Calculated properties

[revPBE+D3(BJ)] Sb2S3 (antimony sulfide) (C2/m), -4.5% uniaxial strain along [100] (remark: doubtful: the k-points may have missed a band edge, or a crossing of bands): hole conductivity effective mass (directional harmonic mean) = 0.498 mₑ
[DFT (r2SCAN)] SrAl2HfO6 (R32) (remark: doubtful): hole conductivity effective mass (directional harmonic mean) = 1.930 mₑ
[DFT (r2SCAN)] BaPbZr2O6 (Pmm2), +3% biaxial strain in the (100) plane, other dimensions held (remark: doubtful): hole conductivity effective mass (directional harmonic mean) = 1.843 mₑ
[RPBE] InLiH2F2 (R3m): hole conductivity effective mass (directional harmonic mean) = 0.863 mₑ
[DFT (r2SCAN)] alpha-LiH2N: hole conductivity effective mass (directional harmonic mean) = 3.950 mₑ
[AM05] Li4AsH (I41/a), -1.5% uniaxial strain along [001]: hole conductivity effective mass (directional harmonic mean) = 1.042 mₑ, energy relative to the unstrained structure = 0.848 meV per atom, uniaxial stress σ (positive in tension) = -0.895 GPa
[DFT (PBEsol)] BaMg2PAs (P4mm): hole conductivity effective mass (directional harmonic mean) = 0.495 mₑ
[DFT (PBE)] CaSO4 (calcium sulphate) (F-43m), +2% uniaxial strain along [111], other dimensions held (remark: doubtful): hole conductivity effective mass (directional harmonic mean) = 4.048 mₑ
[DFT (PBE)] HfO2 (hafnia) (C2/m), +0.8% biaxial strain in the (100) plane: hole conductivity effective mass (directional harmonic mean) = 4.929 mₑ, energy relative to the unstrained structure = 1.423 meV per atom, average in-plane stress (σxx + σyy)/2 (tensile > 0) = 2.103 GPa
[DFT (PBE)] GeSi3 (P2/m), -1% uniaxial strain along [100] (remark: doubtful: the gap is so narrow that the bands may be inverted): hole conductivity effective mass (directional harmonic mean) = 0.206 mₑ
[AM05] W4S5Se3 (P3m1), -2% biaxial strain in the (0001) plane: hole conductivity effective mass (directional harmonic mean) = 1.064 mₑ
[PBE+D3(BJ)] AgSbF2Br2 (Pmn21) (remark: doubtful): hole conductivity effective mass (directional harmonic mean) = 1.352 mₑ
[DFT (r2SCAN)] ZrSiO4 (zirconium orthosilicate) (F-43m) (remark: doubtful): hole conductivity effective mass (directional harmonic mean) = 2.123 mₑ
[DFT (PBE)] TiSi5N8 (R-3m): hole conductivity effective mass (directional harmonic mean) = 0.585 mₑ
[DFT (LDA)] SnGeSeTe (R3m), +0.5% biaxial strain in the (11-20) plane (remark: doubtful): hole conductivity effective mass (directional harmonic mean) = 0.175 mₑ
[DFT (PBEsol)] ordered Ge0.5Si0.5O2 (P-6m2) (remark: doubtful): hole conductivity effective mass (directional harmonic mean) = 1.813 mₑ
[DFT (LDA)] MgCd2ZnTe4 (Cm), -0.5% uniaxial strain along [001]: hole conductivity effective mass (directional harmonic mean) = 0.190 mₑ
[DFT (PBE)] KScBr4 (Cmmm), +3% shear strain between [001] and [100]: hole conductivity effective mass (directional harmonic mean) = 2.661 mₑ, energy relative to the unstrained structure = 1.629 meV per atom, shearing stress = 0.471 GPa
[DFT (LDA)] YSc2In2N5 (R3m): hole conductivity effective mass (directional harmonic mean) = 0.409 mₑ
[DFT (PBE)] tetragonal double perovskite Sr2GaSbO6 (remark: doubtful): hole conductivity effective mass (directional harmonic mean) = 1.319 mₑ
[DFT (PBEsol)] Mg2InGa3O8 (R-3m), -1.6% biaxial strain in the (0001) plane (remark: doubtful): hole conductivity effective mass (directional harmonic mean) = 1.465 mₑ
[DFT (PBEsol)] CaZnAsI (Pmm2) (remark: doubtful): hole conductivity effective mass (directional harmonic mean) = 1.741 mₑ
[DFT (PBEsol)] ZrMoO5 (Pm): hole conductivity effective mass (directional harmonic mean) = 1.893 mₑ
[DFT (PBE)] Ga3Al3As5P (P3m1): hole conductivity effective mass (directional harmonic mean) = 0.145 mₑ
[rev-vdW-DF2] ordered W0.5Mo0.5Te2 (P-3m1), -0.8% biaxial strain in the (0001) plane: hole conductivity effective mass (directional harmonic mean) = 0.578 mₑ, energy relative to the unstrained structure = 1.633 meV per atom, average in-plane stress (σxx + σyy)/2 (tensile > 0) = -1.252 GPa
[DFT (PBE)] ordered Hf0.25Zr0.75S2 (C2/c): hole conductivity effective mass (directional harmonic mean) = 0.332 mₑ
[DFT (PBEsol)] trigonal potassium fluorogermanate, -0.75% uniaxial strain along [0001] (remark: doubtful): hole conductivity effective mass (directional harmonic mean) = 6.291 mₑ
[DFT (PBEsol)] Ba2SrTeO6 (R-3) (remark: doubtful): hole conductivity effective mass (directional harmonic mean) = 3.910 mₑ
[DFT (PBEsol)] TiSiO4 (titanium orthosilicate) (Cmmm): hole conductivity effective mass (directional harmonic mean) = 1.772 mₑ, Hill shear modulus = 149.7 GPa, E_Hill = 375.9 GPa, Poisson's ratio (Voigt–Reuss–Hill average) = 0.256, speed of sound (longitudinal, polycrystalline) = 10.36 km/s
[DFT (LDA)] Li2LuCl5 (I4/m), -2.25% uniaxial strain along [110] (remark: doubtful): hole conductivity effective mass (directional harmonic mean) = 1.091 mₑ
[DFT (LDA)] Ge2ZrSnO6 (P4/mmm) (remark: doubtful): hole conductivity effective mass (directional harmonic mean) = 1.506 mₑ
[DFT (PBEsol)] Ba2CaSn3O9 (P-3m1), on the lattice of Ba2CaTi3O9 (remark: doubtful): hole conductivity effective mass (directional harmonic mean) = 1.007 mₑ